Within PBEsol, the (11-20) surface plane of zinc indium antimonide (Zn2InSb2) (space group P-3m1, No. 164) (6.5 Å film) is found to have a vacuum work function of 4.65 eV.
Within rev-vdW-DF2, the (100) surface plane of palladium tin arsenide (Pd8SnAs2) (space group P-1, No. 2) (8.9 Å film) is found to have a vacuum work function of 4.99 eV.
Within HSE06, the (110) surface plane of Co2ZnAl3 intermetallic (space group P4/mmm, No. 123) (4.0 Å film) is found to have a vacuum work function of 4.51 eV.
Within PBEsol, a (001) slab of zirconium iridium silicide (ZrIr2Si) (about 10 Å thick (on the ordered crystal's own axes), with Ni for the outermost Ir) is found to have a vacuum work function of 4.23 eV.